formula	space group	method	bulk modulus B0 [GPa]
rhombohedral NaAlPb2O6	R3	PBEsol	113